Calculated properties

P-site vacancy close to the Al₂O₃/InP(001) interface (In-terminated substrate), 7.9 Å into the InP from interface 2, the lower cation-terminated (001) face of InP against Al2O3, at a site bonded to 4 In
functional: HISS
remark: one site in one model; shallow levels aren't counted
stable defect charge at E_F − E_V = 0, with E_V that of InP: 3 e
q(E_F = E_CBM), InP: -1 e

α-Al₂O₃, Co_Al center
functional: DD-RSH-CAM
remark: this charge state isn't settled
nearest-neighbour distance d_NN of Co (neighbour: O), charge +4: 1.88 Å
Co dopant offset from the lattice site at q = +4: 0.15 Å

HfSiO₄ (I4₁/amd), nearest-neighbor La_Hf–Va_O pair, charge 0, spin 1/2, about Cs symmetry, nucleus: Hf with 8 O at 2.09 to 2.27 Å, 3.62 Å from the atom with the most spin
functional: HSE06
remark: this charge is never the stable one; the isotropic part lacks core polarization
isotropic hyperfine coupling constant of ¹⁷⁷Hf: 24.8 MHz
¹⁷⁷Hf anisotropic hyperfine parameter b (A∥ = a + 2b): 2.08 MHz

amorphous multicomponent oxide with In, Ga and Zn cations in a mole ratio of 1:1:2, Ga atom (neighbours O at 1.89, 1.94, 1.99 and 2.00 Å; H at 1.66 Å; nearest metal Zn at 3.14 Å; 1.66 Å from the defect) at an O vacancy with one H 2.2 Å away (charge -1; as H on metal; the missing O was bonded to 2 Ga and 1 Zn; the metals nearest to the vacant site are Ga at 1.6 Å, Zn at 1.7 Å, Ga at 2.7 Å, Zn at 3.1 Å and Zn at 3.2 Å)
functional: HSE06 ΔSCF on r2SCAN geometries
remark: not checked against measurements; a learned potential made the glass; metals trap two of the electrons, and in HSE06 such forms are almost never as stable as charge +1; includes a lasting rearrangement of the glass; without the cell's charged background, about 0.2 eV higher per unit of positive charge
gallium 2p core-level binding energy minus its mean value in the film without defects: -0.16 eV

an extra Mg atom in amorphous SiOCN with 11% H, charge 0, mean over cells' lowest sites
functional: HSE06 on r2SCAN geometries
remark: not checked against measurements; the glass is a bond-switching model; the glass settled further in some cells
E_sol vs. isolated Mg atom: -1.53 eV

SiO2 on Si0.75Ge0.25(110) strained to Si, Si atom (bonded to 3 O at 1.62 to 1.63 Å and 1 Si at 2.55 Å; 1.3 Å from the defect's centre; 5.3 Å into the amorphous SiO2 from the other interface) at an O vacancy (charge 0; 5.5 Å into the amorphous SiO2 from the interface) in a stack
functional: HSE06
remark: one small model of the interface
silicon partial atomic charge (IAO scheme, ground state): 1.43 e

ordered AlSb₀.₅As₀.₅ (P4̄m2), Ti_Al center, chemically ordered alloy, elemental reservoirs (Δμ_i = 0 for all species)
functional: r2SCAN+rVV10 with HSE06 band edges
remark: not checked against measurements
midgap formation energy: 0.75 eV
ground-state defect charge for E_F − E_V = E_g/2: 0.00 e

perovskite-phase KNbO₃, monodomain epitaxial (111) film, misfit strain -2%, R3m symmetry, a ≤ b ≤ c in pseudocubic notation, at 0 K and constant strain
functional: LDA
remark: the same calculation in r2SCAN+rVV10 missed its lab check; seems to include a switch that may be irreversible; the cell is polar, so this may be a frozen ferroelectric's response
out-of-plane dielectric constant between fields of ±1 MV/cm: 380
out-of-plane induced polarization at 1 MV/cm (stiffer sense): 5.34 μC cm⁻²
electrostatic energy density stored at 1 MV/cm in the dielectrically stiffer direction along the film normal: 2.51 J/cm³

monoclinic HfO2 (P21/c), Ca on Hf's site next to interstitial H, net spin 1 μB at charge 0 and 0 μB at charge -1
functional: DD-r2SCAN
remark: one charge is never the lowest (negative U); such values missed their lab check
vertical luminescence energy for conduction-band electron capture, initial defect charge 0: 3.88 eV

acid hydrolysis of the Sc–N bond in the ScN cluster model Sc(OH)₂(H₂O)-NHSc(OH)₂(H₂O) by aqueous H₃O⁺, hydrolysis reaction, 3 additional explicit waters, etchant concentration 1 mol/L
functional: ωB97M-V/SMD//B3LYP-D4
remark: this method missed its lab check; the change with temperature is unreliable; the metal has fewer neighbors than in many solids, so may react far more easily than its film; the metal may hold too few waters; ωB97M-V's barriers on metals are below measured ones; forms with a further bridge, which can be much lower, were left out
ΔG‡ at 80 °C (maximum rise in G from the reactants or any prior minimum): 57.0 kJ mol⁻¹
lg(k/s⁻¹) per bond from Eyring theory at 80 °C and c(etchant) = 1 mol/L: 4.4
ΔG‡ at 160 °C (maximum rise in G from the reactants or any prior minimum): 59.5 kJ mol⁻¹
lg(k/s⁻¹) per bond from Eyring theory at 160 °C and c(etchant) = 1 mol/L: 5.8

Cr at the coincidence interface of Rh(111) with β-Si3N4(0001), one solute atom per 1.56 nm², matched at 25:3 surface cells, rotated by 30°, Si3N4 strained by 2% and 2%
functional: PBEsol
remark: not checked against measurements; an idealized interface, with no sites tried inside the Si3N4
energy change on moving the solute from a substitutional site in bulk Rh to the most stable segregation site: -0.11 eV

ordered In₀.₅Al₀.₅P (P4̄m2), Zr_In center
functional: r2SCAN
unpaired-spin count for q = +1: 0.0
unpaired-spin count for q = 0: 1

the gas-phase reaction Zn(C2H5)2 → ZnH(C2H5) + C2H4
functional: r2SCAN-D4//PBE0-D3(BJ)
remark: the same calculation in ωB97M-V missed its lab check
ΔH_298K of reaction: 107.8 kJ mol⁻¹

Pca2₁ ZrO₂ with Sr on 6.25% and W on 6.25% of the cation sites, σ = 0, Zr₂₈Sr₂W₂O₆₄ SQS (one configuration), monodomain, direction 1 = longest axis, direction 3 = +P defined from the fluorite structure
functional: r2SCAN
remark: not checked against measurements; uncertain, as one strain is very soft
piezoelectric coefficient d33: -5.3 pm/V
piezoelectric coefficient d31: -23.3 pm/V
piezoelectric coefficient d32: -2.9 pm/V
piezoelectric coefficient d15: -11.4 pm/V
piezoelectric coefficient d24: 6.9 pm/V

(101̄0) face of GaN whose topmost Ga atoms each carry one NH₂ and whose topmost N atoms each carry one H, band of the bend of NH bonded to three Ga (2 modes per cell) at the reacting site after the step N-H* + HfCl4 → N-HfCl3* + HCl, cell area 1.0 nm²
functional: rev-vdW-DF2
remark: the product may have lower forms
intensity-weighted ⟨ν̃_harm⟩: 964 cm⁻¹

antipolar orthorhombic Pbca ZrO₂ with cation fractions of 6.25% barium and 6.25% molybdenum, stress-free, Zr₂₈Ba₂Mo₂O₆₄ SQS supercell, one configuration
functional: LDA
remark: not checked against measurements
shortest cell edge in the pseudocubic setting: 5.037 Å
second-longest pseudocubic lattice parameter: 5.075 Å
longest pseudocubic axis: 5.226 Å

B1 PbS, Ru_Pb center
functional: DD-RSH-CAM
nearest-neighbour distance d_NN of Ru (neighbour: S), charge +1: 2.45 Å
Ru dopant offset from the lattice site at q = +1: 0.04 Å
nearest-neighbour distance d_NN of Ru (neighbour: S), charge 0: 2.47 Å
Ru dopant offset from the lattice site at q = 0: 0.02 Å

gaseous MoI, name: molybdenum monoiodide
functional: G0W0@ωB97X-D3(BJ)//ωB97X-D3(BJ)
remark: not checked against measurements
BE of occupied level 1 (levels counted from the highest, degeneracies grouped): 8.0 eV
BE of occupied level 2 (levels counted from the highest, degeneracies grouped): 8.2 eV
BE of occupied level 3 (levels counted from the highest, degeneracies grouped): 8.9 eV
BE of occupied level 4 (levels counted from the highest, degeneracies grouped): 9.1 eV
BE of occupied level 5 (levels counted from the highest, degeneracies grouped): 10.0 eV
BE of occupied level 6 (levels counted from the highest, degeneracies grouped): 10.0 eV

short-circuited Ir(111)/Hf₀.₅Zr₀.₅O₂(111)/Ir(111) capacitor with the film in the ferroelectric Pca2_1 phase, 6 cation planes thick, ordered alloy, fcc Ir strained to fit the film, abrupt single-domain model, polarization counted from cubic fluorite, with 1/2 F added for each outermost cation at its top interface, polarized away from the top interface
functional: RPBE on r2SCAN+rVV10 geometries
remark: not checked against measurements; includes any change in the interface's reconstruction
energy change from the stoichiometric interface (relative to F2 at 0 K, uncorrected): -2.37 eV per F added

amorphous In-Zn oxide (In:Zn = 1:2), nearest metal to an H on metal at interstitial H (charge -1)
functional: LAK ΔSCF on r2SCAN geometries
remark: not checked against measurements; a learned potential made the glass; most sites probably have a lower form
site-to-site variation (1σ) in the In 3d core-level shift across the 4 sites where the atom in question is In: 0.22 eV

SiC (P63mc), 6H polytype, in tension along [0001], other stresses relaxed
functional: r2SCAN
lateral strain ε_lat parallel to [21̄1̄0] at 15% axial extension: -0.4 %
lateral strain ε_lat parallel to [21̄1̄0] at 15.7% axial extension: -0.4 %
lateral strain ε_lat parallel to [21̄1̄0] at 16.2% axial extension: -0.4 %
lateral strain ε_lat parallel to [21̄1̄0] at 16.9% axial extension: -0.4 %
lateral strain ε_lat parallel to [21̄1̄0] at 17.5% axial extension: -0.3 %

ordered In₀.₂₅Al₀.₇₅P (P4̄3m), O_P center, ordered phase of the alloy
functional: r2SCAN with HSE06 band edges
remark: the host's gap may be too narrow; this method missed its lab check
(1+/1-) charge transition level above the VBM: 1.48 eV
(1+/1-) charge transition level below the CBM: 0.92 eV

V_O defect in the interface region of a-Y₂O₃ on a-SiO₂, 1.7 Å from interface 1 on the amorphous Y₂O₃ side, bonded to 4 Y atoms, E_F at the valence-band top of amorphous Y₂O₃, relative to molecular O₂
functional: r2SCAN
remark: one site in one model; not checked against measurements
E^f (q = +1): 3.35 eV
E^f (q = 0): 6.63 eV

C14 Os₂Y (P6₃/mmc), (0001) single crystal, in-plane transport perpendicular to [112̄0], fully diffuse surface scattering (p = 0)
functional: PBEsol + a Boltzmann size-effect model
remark: not checked against measurements; its bulk resistivity comes from a calculation that missed its lab check; the phonons aren't converged; the lattice has imaginary phonons at 295 K in one or more functionals; the mean free path is too short for Boltzmann transport to be reliable
electrical resistivity as a 5 nm thin film at 295 K: 96.3 μΩ-cm
electrical resistivity as a 10 nm thin film at 295 K: 91.2 μΩ-cm
electrical resistivity as a 20 nm thin film at 295 K: 88.7 μΩ-cm

bare Al(111) surface, surface Al atom (bonded to 6 Al, and to Cl of the adsorbate; 0.3 Å above the adsorbate-free surface's top heavy atom) beside the adsorbed product of the step SiCl4 → SiCl3* + Cl*, coverage 0.91 × 10¹⁴ cm⁻²
functional: r2SCAN ΔSCF on r2SCAN+rVV10 geometries
remark: its lab check passed, but had no case like this; the product may have lower forms
binding energy of the Al 2p3/2 photoemission line (zero at the Fermi level, calibrated using one measured line): 73.02 eV
binding energy offset of the aluminum 2p3/2 photoemission peak from the substrate's own peak: 0.37 eV
initial-state part of BE(Al 2p3/2) − BE(substrate Al 2p3/2): 0.28 eV
Al 2p3/2 final-state shift vs. the substrate line: 0.09 eV

amorphous Ga-Zn-O with Ga:Zn = 1:5, Zn atom (bonded to 4 O; 2.79 Å from the defect) at interstitial H (charge -1; as H on metal; nearest metals Zn at 1.8 Å, Zn at 1.8 Å, Zn at 2.6 Å, Zn at 2.8 Å and Zn at 2.8 Å)
functional: r2SCAN
remark: not checked against measurements; a learned potential made the glass; usually not the lowest form at this charge; without the cell's charged background, about 0.2 eV higher per unit of positive charge; with the core hole its sign may differ
ΔE_B(Zn 1s, initial state) with respect to the pristine-film Zn average: 0.39 eV
initial-state Zn 1s core-level binding energy shift relative to the same atom in the defect-free structure: -0.10 eV

the reaction Co(acac)2* → Co(CH3C(O)CHC(CH2)O)(acac)* + H* on Si-terminated CoSi2(111) precovered with 4.7 I per nm², 1.49 nm² cell, acac: acetylacetonate
functional: r2SCAN+rVV10//rev-vdW-DF2
remark: the same calculation in rev-vdW-DF2 missed its lab check on clean surfaces' barriers; the layer rearranges into a higher form than its reference, and a lower one may exist; may be bound too weakly, as this method favours another spin; it binds differently on the clean surface
transition-state energy relative to that on the clean surface, both referenced to the gas phase: 1.47 eV

Si-terminated RhSi(011) (MnP type) with subsurface interstitial S, lattice setting b < a < c, 1.3 × 10¹⁴ S atoms/cm², most stable site at depth 2.15–4.3 Å
functional: rev-vdW-DF2
remark: this method missed its lab check on pure metals; a whole plane shifted sideways, so it may depend on the slab's size
E_abs(S) relative to gas-phase H₂S minus H₂ (negative = energetically favorable): 2.69 eV
energy with respect to surface-adsorbed S: 3.74 eV

3-atom Au cluster on TiN(111) capped by 1 ML F occupying the N sites of the following layer, lowest-energy structure found, unreacted with the surface
functional: RPBE
remark: the same calculation in r2SCAN+rVV10 missed its lab check; the intact adatom is only metastable; rests on an intact structure that is metastable against reacting with the surface; an idealized termination
cluster binding energy per atom vs. separated adatoms on the surface (positive = bound): 1.05 eV
energy to remove one atom from the cluster as an isolated adatom: 1.18 eV

Si0.5Ge0.5(100)-(2×1), with one Cl on each dimer atom, O atom (bonded to Si and Ge of the surface) of reacted O3 (split into 2 × O (on Si) and O (on Ge and Si)), coverage 0.82 per nm²
functional: r2SCAN ΔSCF on r2SCAN+rVV10 geometries
remark: not checked against measurements; one random arrangement of the alloy; other products may be lower
O 1s binding energy minus that of O bonded to O in gaseous O₃: -5.14 eV
initial-state component of the O 1s binding-energy shift with respect to O bonded to one other O in the free O₃ molecule: -2.04 eV
O 1s final-state shift with respect to O bound to O in gas-phase O₃: -3.10 eV

Hf(NMe2)4 adsorbed on GaAs(100)-(2×2), ending in As dimers with one H each, intact molecule, surface coverage 0.78 nm^-2
functional: r2SCAN+rVV10
net QTAIM charge of the adsorbate: -0.04 e
VL shift upon adsorption: -0.01 eV

Pt (Fm-3m), Br migration by the interstitial mechanism
functional: RPBE on rescaled r2SCAN geometries
remark: not checked against measurements; run without spin, though r2SCAN would give the crystal moments; the small cell strains the interstitial, raising its energy; the small cell strains the saddle, raising its energy
migration energy for three-dimensional diffusion excluding zero-point energy: 0.44 eV
3D diffusion barrier with r2SCAN zero-point correction: 0.42 eV